DFT results

- δ′-dititanium nitride, (110) slab, slab thickness = 7.3 Å: PBE WF 3.15 eV
- D019 Fe3Ga, (0001) slab, slab thickness = 8.2 Å: r2SCAN WF 4.82 eV